With r²SCAN, we obtain for TbNiBC (P4/nmm) a density of states within about 0.4 eV of the Fermi level of 0.537 states/eV per atom, a spin polarisation near the Fermi level of -56.84 % and a largest spin moment on one atom of 5.951 μB.
Calculations on a Cl_O center (next to 2 Ru) in K2NiF4-type Sr2RuO4 (dopant: Cl, 12.5%) with GGA-PBEsol yield a density of states within about 0.4 eV of the Fermi level of 0.455 states/eV per atom.